Ag3AsO4 [C2/c], holes
functional: HSE06 with spin–orbit coupling
Seebeck coefficient at 900 K (doping 1e+18 per cm³): 725 μV/K
Seebeck coefficient at 900 K (doping 1e+19 per cm³): 553 μV/K
Seebeck coefficient at 900 K (doping 1e+20 per cm³): 355 μV/K
Seebeck coefficient at 900 K (doping 1e+21 per cm³): 162 μV/K

ordered Sb2Se2.625S0.375 [P-1], n-type carriers
functional: r²SCAN with spin–orbit coupling
remark: The undoped crystal's own electrons and holes change the coefficient by 10 μV/K or more up to 10¹⁸ per cm³ at 900 K, and the second set's often at heavier doping and lower temperature too. Those values hang on the gap, and on giving electrons and holes the same relaxation time. r2SCAN usually makes a gap too narrow
Seebeck coefficient at 900 K (doping 1e+18 per cm³): -599 μV/K
Seebeck coefficient at 900 K (doping 1e+19 per cm³): -432 μV/K
Seebeck coefficient at 900 K (doping 1e+20 per cm³): -236 μV/K
Seebeck coefficient at 900 K (doping 1e+21 per cm³): -57 μV/K

Ca2Sb2O2Se3 [C2/m], n-type carriers
functional: r²SCAN with spin–orbit coupling
remark: The undoped crystal's own electrons and holes change the coefficient by 10 μV/K or more up to 10¹⁸ per cm³ at 600 K and up to 10¹⁹ at 900 K, and the second set's often at heavier doping and lower temperature too. Those values hang on the gap, and on giving electrons and holes the same relaxation time. r2SCAN usually makes a gap too narrow. HSE06 gives these bands a gap of 0.63 eV
Seebeck coefficient at 900 K (doping 1e+18 per cm³): -53 μV/K
Seebeck coefficient at 900 K (doping 1e+19 per cm³): -296 μV/K
Seebeck coefficient at 900 K (doping 1e+20 per cm³): -259 μV/K
Seebeck coefficient at 900 K (doping 1e+21 per cm³): -112 μV/K

ordered W0.875Mo0.125Se2 [P-6m2], hole transport
functional: HSE06 with spin–orbit coupling
Seebeck coefficient at 900 K (doping 1e+18 per cm³): 654 μV/K
Seebeck coefficient at 900 K (doping 1e+19 per cm³): 457 μV/K
Seebeck coefficient at 900 K (doping 1e+20 per cm³): 263 μV/K
Seebeck coefficient at 900 K (doping 1e+21 per cm³): 91 μV/K

Bi4Sc2Sr3 [C2/m], hole transport
functional: r²SCAN with spin–orbit coupling
remark: The undoped crystal's own electrons and holes change the coefficient by 10 μV/K or more up to 10¹⁸ per cm³ at 300 K, up to 10²⁰ at 600 K and up to 10²⁰ at 900 K, and the second set's often at heavier doping and lower temperature too. Those values hang on the gap, and on giving electrons and holes the same relaxation time. r2SCAN usually makes a gap too narrow. HSE06 gives these bands a gap of 0.49 eV
Seebeck coefficient at 900 K (doping 1e+18 per cm³): 112 μV/K
Seebeck coefficient at 900 K (doping 1e+19 per cm³): 117 μV/K
Seebeck coefficient at 900 K (doping 1e+20 per cm³): 149 μV/K
Seebeck coefficient at 900 K (doping 1e+21 per cm³): 96 μV/K

Ga2InSb3 [Cc], n-type carriers
functional: r²SCAN with spin–orbit coupling
remark: The undoped crystal's own electrons and holes change the coefficient by 10 μV/K or more up to 10¹⁸ per cm³ at 600 K and up to 10¹⁹ at 900 K, and the second set's often at heavier doping and lower temperature too. Those values hang on the gap, and on giving electrons and holes the same relaxation time. r2SCAN usually makes a gap too narrow. HSE06 gives these bands a gap of 0.40 eV
Seebeck coefficient at 900 K (doping 1e+18 per cm³): -168 μV/K
Seebeck coefficient at 900 K (doping 1e+19 per cm³): -237 μV/K
Seebeck coefficient at 900 K (doping 1e+20 per cm³): -176 μV/K

TiLi2Cs2O4 [P-1], hole transport
functional: r²SCAN with spin–orbit coupling
remark: The holes are so heavy that they may hop rather than move in bands, which the calculation assumes
Seebeck coefficient at 900 K (doping 1e+18 per cm³): 817 μV/K
Seebeck coefficient at 900 K (doping 1e+19 per cm³): 618 μV/K
Seebeck coefficient at 900 K (doping 1e+20 per cm³): 420 μV/K
Seebeck coefficient at 900 K (doping 1e+21 per cm³): 223 μV/K

TiC2O6 [P2_1/c], hole transport
functional: r²SCAN with spin–orbit coupling
Seebeck coefficient at 900 K (doping 1e+18 per cm³): 830 μV/K
Seebeck coefficient at 900 K (doping 1e+19 per cm³): 631 μV/K
Seebeck coefficient at 900 K (doping 1e+20 per cm³): 433 μV/K
Seebeck coefficient at 900 K (doping 1e+21 per cm³): 237 μV/K

K5Te3 [I4/m], hole transport
functional: r²SCAN with spin–orbit coupling
remark: The undoped crystal's own electrons and holes change the coefficient by 10 μV/K or more up to 10¹⁹ per cm³ at 300 K, up to 10²¹ at 600 K and up to 10²¹ at 900 K, and the second set's often at heavier doping and lower temperature too. Those values, of which some even have their sign reversed, hang on the gap, and on giving electrons and holes the same relaxation time. r2SCAN usually makes a gap too narrow. HSE06 gives these bands a gap of 0.75 eV; The holes are so heavy that they may hop rather than move in bands, which the calculation assumes
Seebeck coefficient at 900 K (doping 1e+18 per cm³): -211 μV/K
Seebeck coefficient at 900 K (doping 1e+19 per cm³): -215 μV/K
Seebeck coefficient at 900 K (doping 1e+20 per cm³): -238 μV/K
Seebeck coefficient at 900 K (doping 1e+21 per cm³): 5 μV/K

YBO3 [Cmcm], electrons
functional: HSE06 with spin–orbit coupling
Seebeck coefficient at 900 K (doping 1e+18 per cm³): -771 μV/K
Seebeck coefficient at 900 K (doping 1e+19 per cm³): -573 μV/K
Seebeck coefficient at 900 K (doping 1e+20 per cm³): -375 μV/K
Seebeck coefficient at 900 K (doping 1e+21 per cm³): -184 μV/K

Sr6ScGa(BO3)6 [R-3], holes
functional: r²SCAN with spin–orbit coupling
remark: The holes are so heavy that they may hop rather than move in bands, which the calculation assumes
Seebeck coefficient at 900 K (doping 1e+18 per cm³): 870 μV/K
Seebeck coefficient at 900 K (doping 1e+19 per cm³): 672 μV/K
Seebeck coefficient at 900 K (doping 1e+20 per cm³): 473 μV/K
Seebeck coefficient at 900 K (doping 1e+21 per cm³): 273 μV/K

MgHgSe2 [Cm], holes
functional: r²SCAN with spin–orbit coupling
remark: The undoped crystal's own electrons and holes change the coefficient by 10 μV/K or more up to 10¹⁸ per cm³ at 900 K, and the second set's often at heavier doping and lower temperature too. Those values hang on the gap, and on giving electrons and holes the same relaxation time. r2SCAN usually makes a gap too narrow. HSE06 gives these bands a gap of 1.43 eV
Seebeck coefficient at 900 K (doping 1e+18 per cm³): 652 μV/K
Seebeck coefficient at 900 K (doping 1e+19 per cm³): 500 μV/K
Seebeck coefficient at 900 K (doping 1e+20 per cm³): 308 μV/K
Seebeck coefficient at 900 K (doping 1e+21 per cm³): 144 μV/K

PtGeSe4 [C2/m], holes
functional: r²SCAN with spin–orbit coupling
remark: The undoped crystal's own electrons and holes change the coefficient by 10 μV/K or more up to 10¹⁸ per cm³ at 600 K and up to 10¹⁹ at 900 K, and the second set's often at heavier doping and lower temperature too. Those values hang on the gap, and on giving electrons and holes the same relaxation time. r2SCAN usually makes a gap too narrow. HSE06 gives these bands a gap of 0.94 eV
Seebeck coefficient at 900 K (doping 1e+18 per cm³): 145 μV/K
Seebeck coefficient at 900 K (doping 1e+19 per cm³): 339 μV/K
Seebeck coefficient at 900 K (doping 1e+20 per cm³): 225 μV/K
Seebeck coefficient at 900 K (doping 1e+21 per cm³): 91 μV/K

TiMg2GeN4 [Pmn2_1], n-type carriers
functional: HSE06 with spin–orbit coupling
Seebeck coefficient at 900 K (doping 1e+18 per cm³): -689 μV/K
Seebeck coefficient at 900 K (doping 1e+19 per cm³): -491 μV/K
Seebeck coefficient at 900 K (doping 1e+20 per cm³): -296 μV/K
Seebeck coefficient at 900 K (doping 1e+21 per cm³): -130 μV/K

CoZrP [Pnma], hole transport
functional: HSE06 with spin–orbit coupling
Seebeck coefficient at 900 K (doping 1e+18 per cm³): -29 μV/K
Seebeck coefficient at 900 K (doping 1e+19 per cm³): -28 μV/K
Seebeck coefficient at 900 K (doping 1e+20 per cm³): -22 μV/K
Seebeck coefficient at 900 K (doping 1e+21 per cm³): 36 μV/K

AuSr2Sb [Fm-3m], hole transport
functional: r²SCAN with spin–orbit coupling
remark: The undoped crystal's own electrons and holes change the coefficient by 10 μV/K or more up to 10¹⁸ per cm³ at 600 K and up to 10¹⁹ at 900 K, and the second set's often at heavier doping and lower temperature too. Those values hang on the gap, and on giving electrons and holes the same relaxation time. r2SCAN usually makes a gap too narrow. HSE06 gives these bands a gap of 0.70 eV
Seebeck coefficient at 900 K (doping 1e+18 per cm³): 155 μV/K
Seebeck coefficient at 900 K (doping 1e+19 per cm³): 408 μV/K
Seebeck coefficient at 900 K (doping 1e+20 per cm³): 268 μV/K
Seebeck coefficient at 900 K (doping 1e+21 per cm³): 116 μV/K

Cd3(BO3)2 [Pnnm], electrons
functional: r²SCAN with spin–orbit coupling
Seebeck coefficient at 900 K (doping 1e+18 per cm³): -512 μV/K
Seebeck coefficient at 900 K (doping 1e+19 per cm³): -316 μV/K
Seebeck coefficient at 900 K (doping 1e+20 per cm³): -139 μV/K

Bi2Ti2O7 [C2/m], holes
functional: r²SCAN with spin–orbit coupling
Seebeck coefficient at 900 K (doping 1e+18 per cm³): 755 μV/K
Seebeck coefficient at 900 K (doping 1e+19 per cm³): 557 μV/K
Seebeck coefficient at 900 K (doping 1e+20 per cm³): 359 μV/K
Seebeck coefficient at 900 K (doping 1e+21 per cm³): 166 μV/K

ordered GeTe0.75Se0.25 [R3m], hole transport
functional: r²SCAN with spin–orbit coupling
remark: The undoped crystal's own electrons and holes change the coefficient by 10 μV/K or more up to 10¹⁹ per cm³ at 600 K and up to 10²⁰ at 900 K, and the second set's often at heavier doping and lower temperature too. Those values hang on the gap, and on giving electrons and holes the same relaxation time. r2SCAN usually makes a gap too narrow. HSE06 gives these bands a gap of 0.42 eV
Seebeck coefficient at 900 K (doping 1e+18 per cm³): 123 μV/K
Seebeck coefficient at 900 K (doping 1e+19 per cm³): 190 μV/K
Seebeck coefficient at 900 K (doping 1e+20 per cm³): 250 μV/K
Seebeck coefficient at 900 K (doping 1e+21 per cm³): 90 μV/K

KLiPO3F·H2O [P2_1/c], hole transport
functional: HSE06 with spin–orbit coupling
remark: The holes are so heavy that they may hop rather than move in bands, which the calculation assumes
Seebeck coefficient at 900 K (doping 1e+18 per cm³): 819 μV/K
Seebeck coefficient at 900 K (doping 1e+19 per cm³): 621 μV/K
Seebeck coefficient at 900 K (doping 1e+20 per cm³): 422 μV/K
Seebeck coefficient at 900 K (doping 1e+21 per cm³): 221 μV/K

ordered Cd0.25Zn0.75Se [P-43m], hole transport
functional: r²SCAN with spin–orbit coupling
Seebeck coefficient at 900 K (doping 1e+18 per cm³): 686 μV/K
Seebeck coefficient at 900 K (doping 1e+19 per cm³): 488 μV/K
Seebeck coefficient at 900 K (doping 1e+20 per cm³): 296 μV/K
Seebeck coefficient at 900 K (doping 1e+21 per cm³): 139 μV/K

Li2GeF6 [P42/mnm], electrons
functional: r²SCAN with spin–orbit coupling
Seebeck coefficient at 900 K (doping 1e+18 per cm³): -615 μV/K
Seebeck coefficient at 900 K (doping 1e+19 per cm³): -417 μV/K
Seebeck coefficient at 900 K (doping 1e+20 per cm³): -226 μV/K
Seebeck coefficient at 900 K (doping 1e+21 per cm³): -72 μV/K

rocksaline MoMgN2, hole transport
functional: HSE06 with spin–orbit coupling
Seebeck coefficient at 900 K (doping 1e+18 per cm³): 540 μV/K
Seebeck coefficient at 900 K (doping 1e+19 per cm³): 347 μV/K
Seebeck coefficient at 900 K (doping 1e+20 per cm³): 163 μV/K

BaLaCuO3 [Cmcm], electrons
functional: r²SCAN with spin–orbit coupling
Seebeck coefficient at 900 K (doping 1e+18 per cm³): -717 μV/K
Seebeck coefficient at 900 K (doping 1e+19 per cm³): -519 μV/K
Seebeck coefficient at 900 K (doping 1e+20 per cm³): -321 μV/K
Seebeck coefficient at 900 K (doping 1e+21 per cm³): -125 μV/K